DFT results

Q: What does DFT (PBEsol) give for CrSi (P213) (-3% uniaxial strain along [110])?
A: The D(E) averaged from about 0.2 eV below to about 0.2 eV above E_F is 1.042 states/eV per atom, the strain energy is 12.08 meV atom⁻¹ and the uniaxial stress σ (positive in tension) is -10.82 GPa.

Task: estimate the r2SCAN meta-GGA result for UPdPt4 (F-43m).
Answer: E_form -0.60 eV atom⁻¹

Task: estimate the r2SCAN meta-GGA result for ZnTiO3 (I4/mcm).
Answer: V/N 10.4 Å³/atom

Task: estimate the DFT-LDA result for FeIr2Co (Pmmn) (+2% biaxial strain in the (001) plane).
Answer: D(E) averaged from about 0.2 eV below to about 0.2 eV above E_F 1.327 states/eV per atom, near-E_F spin polarization 26.52 % and largest local magnetic moment (spin contribution) 1.952 Bohr magnetons

Task: estimate the MACE-MPA-0 (machine-learned potential) result for Mg2TiPb (P4/mmm).
Answer: softest optical mode frequency at q = 0 (negative if unstable) 123.0 cm^-1

Q: What does PET-OMAD-S (machine-learned potential) give for MgHg2STe2 (Cm)?
A: The bulk elastic modulus is 42 GPa.

Task: estimate the OFR2 result for NbPd2Al (P4/mmm).
Answer: E_form -0.61 eV atom⁻¹

Q: What does HSE06 hybrid DFT give for HgSnSe (P4/nmm)?
A: The calculated electronic band gap is 0.00 eV.